Simulation summary

InGaZnO4 (indium gallium zinc oxide) [#10], H(i)-N(O) pair, Ga and Zn ordered in rows, charge 0, Cs symmetry, local vibrational mode: the 2nd highest of 3, a bend or wag of H across its bond to N by HSE06 at r²SCAN's lattice -> harmonic wavenumber 993 cm-1